{"compound": "V4SiS8", "space_group": "F-43m", "method": "r2SCAN", "remark": "doubtful", "formation energy [eV per atom]": -1.10}
{"compound": "BaPtH4", "space_group": "Immm", "method": "r2SCAN", "mean electron effective mass [electron masses]": 0.34}
{"compound": "V2Se", "space_group": "P4/nmm", "method": "r2SCAN+rVV10", "density of states within about 0.2 eV of the Fermi level [states/eV per atom]": 0.755}
{"compound": "beta-tungsten monoboride", "space_group": "Cmcm", "method": "PET-MAD-S 1.6 (machine-learned potential)", "remark": "without LO-TO splitting", "highest zone-center phonon frequency [cm⁻¹]": 653}
{"compound": "ordered Ga0.75Al0.25As0.5Sb0.5", "space_group": "P3m1", "system": "-1% (11-20) biaxial strain", "method": "r2SCAN", "theoretical band gap [eV]": 0.00}
{"compound": "Mg3Ir2RhSn3", "space_group": "P-62m", "method": "PET-OMAD-S (machine-learned potential)", "shear modulus (Hill average) [GPa]": 53.20, "Young's modulus (Hill average) [GPa]": 139.1, "elastic constant C11 [GPa]": 209.3, "elastic constant C12 [GPa]": 111.8, "elastic constant C13 [GPa]": 82.73, "elastic constant C33 [GPa]": 141.6}
{"compound": "TaRuAs", "space_group": "F-43m", "system": "+1.5% (111) biaxial strain", "method": "r2SCAN", "volume [Å³ per atom]": 17.7}
{"compound": "Hf2Pt2ZnHg", "space_group": "C2/m", "system": "+0.8% biaxial strain in the (001) plane", "method": "PBEsol", "remark": "without LO-TO splitting", "highest zone-center phonon frequency [cm⁻¹]": 205}
{"compound": "BeB2C2", "space_group": "Pnnm", "method": "AM05", "volume [Å³ per atom]": 7.3}
{"compound": "InAlS3", "space_group": "R3m", "method": "rev-vdW-DF2", "remark": "doubtful: two programs disagree under rev-vdW-DF2", "hole mass (harmonic mean over directions) [m_e]": 1.552}
{"compound": "ordered Cu2ZnSiSe2.5S1.5", "space_group": "P1", "system": "sheared by +2.25% between the [001] and [100] axes", "method": "r2SCAN", "mean distance to the nearest neighbour [Å]": 2.250, "shortest distance from Cu to its first shell of neighbours [Å]": 2.256, "longest distance from Cu to its first shell of neighbours [Å]": 2.446}
{"compound": "MnFeAl2", "space_group": "Fm-3m", "method": "PET-OMat-S (machine-learned potential)", "remark": "without LO-TO splitting", "highest zone-center phonon frequency [cm⁻¹]": 339}